We ran Boltzmann equation in r2SCAN on HgMoO4 (P2/c) (temperature: 300) and found that its average κ_L at room temperature (BTE, r2SCAN) is 1.89 W/m·K, its lattice thermal conductivity along the least conductive direction at room temperature (r2SCAN) is 0.98 W/m·K, its maximum-to-minimum directional phonon thermal conductivity ratio at room temperature from the r²SCAN functional is 2.92, its mean fractional phonon linewidth ⟨Γ/ω⟩ at room temperature from r²SCAN is 4.5 % and its ratio of coherence conductivity κ_c to total lattice thermal conductivity κ_L at room temperature (BTE with the r2SCAN functional) is 18.23 %.
We ran HSEsol on CuAu-type In0.5Ga0.5As and found that its V/N is 24.9 Å3/atom.
We ran r2SCAN+rVV10 on Zn2Ag4Zr3 (No. 66) and found that its modulus of rigidity is 55 GPa and its E is 144 GPa.
We ran AMSET, without screening, in r2SCAN with spin-orbit coupling on cobalt phosphoselenide (No. 61) (temperature: 600, carriers: holes, doping: 19) and found that its p-type Seebeck coefficient S (10¹⁹ cm⁻³, 600 K, AMSET) is 424 μV K⁻¹.
We ran DFT (r2SCAN) on a (101)-oriented surface of AgGe2As3 (No. 9) and found that its surface energy is 0.50 J m-2.
When AuLa4Te3 (No. 65) is calculated with DFT (r2SCAN) (remark: the magnetic order is undecided), the maximum local magnetic moment is 0.06 Bohr magnetons, the J_s is 0.03 T, the abs(P(E_F)) is 25 % and the energy change from FM to the most stable non-FM ordering is 1 meV per magnetic atom.
We ran DFT (r2SCAN) on a (112)-oriented surface of Cu3Pt4Ge (No. 139) and found that its work function φ is 4.88 eV.
We ran DFT (r2SCAN) on RbF3 (No. 19) and found that its calculated Kane energy at the minimum direct band gap is 0.01 eV.
We ran HSE06 with spin-orbit coupling where it matters, over all directions on Sn2Ni2NbSc (No. 160) and found that its CBM effective mass is 0.59 m_0.
We ran r2SCAN0 on monoclinic MoY2O6 and found that its static dielectric constant is 16.1.
When Al2CS (No. 33) is calculated with DFT (r2SCAN), the high-frequency dielectric constant ε_∞ (r2SCAN) is 6.01.
When ZnCa3O4 (No. 167) is calculated with DFT (r2SCAN), the κ_L along a at room temperature (BTE, r2SCAN) is 1.76 W/m·K, the phonon thermal conductivity along b at room temperature from r²SCAN Boltzmann transport calculations is 1.76 W/m·K, the c-axis lattice thermal conductivity at room temperature from the Boltzmann transport equation with r2SCAN is 2.34 W/m·K, the Λ at κ_cum/κ_L = 0.5 (r2SCAN phonon BTE, 300 K) is 1.6 nm, the average LTC at room temperature excluding isotope scattering, from r2SCAN Boltzmann transport calculations is 1.96 W/m·K and the Γ_4ph/Γ_total of heat-carrying phonons at room temperature (r2SCAN, BTE) is 17.5 %.
We ran DFT (r2SCAN) on a (11-23)-oriented surface of Ti3La4O12 (No. 148) and found that its surface energy is 1.19 J m-2.
We ran r2SCAN+rVV10 on Bi4Ba10O3 (No. 139) and found that its density is 6.52 g cm⁻³, its energy above the convex hull of competing phases is 20 meV per atom, its cohesive energy of the solid is 4.15 eV atom⁻¹ and its density of states at the Fermi level is 0.44 per eV per atom.
When Ca2Pd2Bi (P4/mbm) is calculated with DFT (r2SCAN), the bulk elastic modulus is 62 GPa.
When BiNbTi2 (No. 123) is calculated with the Boltzmann equation for a metal (on r2SCAN's electron-phonon coupling, with PBEsol's spin-orbit correction), the r2SCAN electron mean free path at room temperature, including any spin-orbit correction is 4.2 nm, the phonon contribution to the electrical resistivity at room temperature at the r2SCAN level, with any spin-orbit coupling (SOC) correction included is 35.22 μΩ cm, the ρ(300 K) for 8 nm × 8 nm wire (r2SCAN, SOC-corrected where applicable) is 35.1 μΩ cm, the Drude relaxation time at room temperature (r2SCAN, with any spin-orbit correction) is 9.8 fs, the resistivity anisotropy ρ_max/ρ_min (r2SCAN, with any spin-orbit correction) is 1.68 and the r2SCAN electron-phonon resistivity at room temperature in the lowest-resistivity direction, including any SOC correction is 25.76 μΩ cm.
We ran DFT (r2SCAN) on Mn2MgSi2 (No. 139) and found that its magnetic moment is 0.00 Bohr magnetons per atom.
When ZrScN2 (No. 123) is calculated with DFT-PBEsol, the ρ_ph(300 K) along the most conductive axis is 9.25 μΩ cm, the ratio of the resistivity along the least conductive direction to that along the most conductive is 1.06, the electron-phonon resistivity at 77 K in the Ziman approximation is 0.46 μΩ cm, the temperature coefficient of the phonon-limited resistivity at room temperature is 0.491 % per K, the τ_Drude(300 K) is 11.4 fs and the plasma frequency (PBEsol) is 6.68 eV.
When GaFe14Mn (No. 65) is calculated with DFT (r2SCAN), the ΔH_f is 0.00 eV atom⁻¹.
We ran a photodiode's simulation (drift-diffusion from r2SCAN and HSE06, with an input set by hand) on Ga2Sr3N4 (No. 52) (wavelength: 355, thickness: 2000, diameter: 50, bias: 3, gap: HSE06, bands: semilocal, shift: 0.34) (remark: with an input set by hand) and found that its photodiode f_3dB is 3.27 GHz, its QE at 355 nm is 100 %, its bandwidth-efficiency product is 3.26 GHz and its photocurrent density at saturation is 357.1 A/cm².
We ran DFT (r2SCAN) on Ag3MgY2 (No. 164) and found that its ΔH_f is -0.29 eV atom⁻¹.
When Ni7Ta3 (No. 12) is calculated with r2SCAN+rVV10, the density is 12.76 g cm⁻³, the energy above the convex hull of competing phases is 26 meV per atom, the cohesive energy of the solid is 6.25 eV atom⁻¹ and the density of states at the Fermi level is 0.41 per eV per atom.
We ran DFT (r2SCAN) on SnZnCu2Te2Se2 (No. 5) and found that its ΔH_f is -0.36 eV atom⁻¹.
When ordered Hf0.5Zr2.5Si2 (No. 83) is calculated with the bands' velocities (r2SCAN, with PBEsol's spin-orbit correction), the r²SCAN intraband plasma frequency with spin-orbit coupling correction, if any is 3.37 eV.